Simulation summary

compound & system & functional & result \\
\hline
In-doped polar orthorhombic ZrO₂ (Pca2₁) with In on 6.25% of cation sites and charge-compensating vacancies on 1.56% of O sites & stress-free, Zr₃₀In₂O₆₃ SQS supercell, one configuration & r2SCAN+rVV10 & CN_eff(In) 6.2; mean interatomic distance from In to its bonded neighbors 2.186 Å; CN_eff(Zr) 6.7; mean interatomic distance from Zr to its bonded neighbors 2.144 Å; CN_eff(O) 3.4; mean interatomic distance from O to its bonded neighbors 2.145 Å \\
In+Nb co-substituted Hf₀.₅Zr₀.₅O₂ with the tetragonal P42/nmc structure (cation-site fractions: 12.5% In, 12.5% Nb) & stress-free, Hf₁₂Zr₁₂In₄Nb₄O₆₄ SQS supercell, one configuration & r2SCAN+rVV10 & CN_eff(In) 6.0; mean interatomic distance from In to its bonded neighbors 2.176 Å; CN_eff(Hf) 6.4; mean interatomic distance from Hf to its bonded neighbors 2.130 Å; CN_eff(Zr) 6.4; mean interatomic distance from Zr to its bonded neighbors 2.140 Å \\